Compound & Symmetry & Theory & Result \\
\hline
C26H26N2O3S & P1 & r2SCAN+rVV10 & hole effective mass at 2 degrees from the crystallographic a direction 6.3 m_e \\
triclinic Bi₂InMnO₆ & P1 & r2SCAN+U & effective mass of holes at 6° to the ab-plane normal 0.88 m_e; hole effective mass at 7 degrees from the crystallographic a direction 4.0 m_e; hole mass mh at 2° off the b-axis 5.1 m_e \\
triclinic C₁₀H₆Te₂ & P1̄ & r2SCAN+rVV10 & effective mass of holes at 16° to the ac-plane normal 1.7 m_e; mh* (15° from c) 3.2 m_e; hole effective mass mh* at 10° from the (100) normal 4.7 m_e \\
triclinic ordered Hf₀.₅Ti₀.₅O₂ & P1̄ & r2SCAN & mh* (16° from c) 1.5 m_e; hole effective mass mh* at 10° from the (100) normal 2.9 m_e; effective mass of holes at 14° to the ac-plane normal 4.1 m_e \\